Task: estimate the RPBE//r2SCAN+rVV10 result for the reaction MeOH → OMe* + H* (dissociative adsorption) on clean (10-10) surface of AlN (0.93 nm² cell) (remark: not checked against measurements).
Answer: adsorption energy before reaction (negative if bound) -0.93 eV and reaction energy relative to the separated reactants -2.39 eV

Task: estimate the LAK result for substitutional F at the O site in an amorphous SiO2 stack between TaN(001) electrodes with 4.0 extra O/nm² (9.2 Å from the electrode's outer plane at interface 1, in the amorphous SiO2, at a site bonded to 2 Si, 8.0×10¹³ per cm²) (remark: one site in one model; another charge is nearly as low).
Answer: formal charge state of the defect at the electrode's E_F 0.00 e, Bader electron transfer from the defect to the electrode 0.01 and QTAIM atomic charge of F -0.88 e

Q: What does r2SCAN-D4//ωB97X-D3(BJ) give for the product complex of the gas-phase ligand exchange Cu(dmap)2 + SiH(CH3)3 → CuH(dmap) + Si(CH3)3(OCH(CH2N(CH3)2)(CH3)) (doublet; dmap: 1-dimethylamino-2-propoxide) (remark: not checked against measurements)?
A: The enthalpy minus the summed enthalpies of the isolated reactants, all at 298 K is -45.8 kJ/mol.

Q: What does r2SCAN with HSE06 band edges give for a titanium interstitial defect in ordered In0.5Al0.5P [P-4m2] (in the growth that favours it most, with chemical potentials relative to the elements of -1.89 eV for Ti) (remark: a lower state may be missing; the defect may not keep this charge in a larger cell; not checked against measurements)?
A: The defect formation energy at the valence band maximum (q = -2) is 9.27 eV.